First-principles data

## CsYBe2F8 (R32)
r2SCAN results
average electron effective mass: 0.73 m_e